crystal  symmetry  case  theory  remark  net magnetic moment [μB per atom]
RhPt2Ni5  I4/mmm  -  DFT-LDA  -  0.40
CoNiCu(100) surface  P4/nmm  slab thickness = 6.2 Å  DFT-LDA  -  0.75
MnPt6Ni5  P2/m  -  GGA-PBEsol  -  0.56
VMn2Zn(110) surface  P4/mmm  slab thickness = 8.2 Å  DFT-LDA  doubtful  0.86
Sc2Co3Al  -  film with its surfaces parallel to the (10-10) planes, about 9 Å thick, orientation given in the ordered crystal's axes, with iridium in place of the outermost cobalt  HSE06 hybrid DFT  -  0.55
FeCo5Ni2(100) surface  I4/mmm  slab thickness = 5.2 Å  r2SCAN+rVV10  -  1.78
SrCuCo2F8  Cmmm  -  HSE06 hybrid DFT  -  0.58
MnAl2  Fddd  (010) surface, 9.8 Å film  r2SCAN meta-GGA  -  0.92
VAlO3(100) surface  P2_1/m  slab thickness = 19.6 Å  HISS  not the ground state  0.40
Ba3IrO6  -  film with its surfaces parallel to the (010) planes, ~12 Å thick, indexed on the ordered crystal's axes  HSE06 hybrid DFT  not the ground state  0.30
CoAgCu4  P4mm  -  HSE06 hybrid DFT  doubtful: the run may have ended in a false, metastable or unconverged electronic or spin state  0.36
Co4Pt3Ni  Immm  (010) surface, 5.6 Å film  HISS  doubtful: the cells may be in different spin or electronic states, so their differences needn't come from the stated change  1.32
cobalt(II) oxide (CoO)  P6_3mc  -  HISS  not the ground state  1.50
MgVI4  P2/m  2D sheet, thickness of 2 layers  rVV10  -  0.50
Fe3AlSi2(110) surface  P4/mmm  slab thickness = 7.8 Å  GGA-PBEsol  -  0.24
LiTiFePt(110) surface  F-43m  slab thickness = 4.2 Å  r2SCAN+rVV10  doubtful  0.34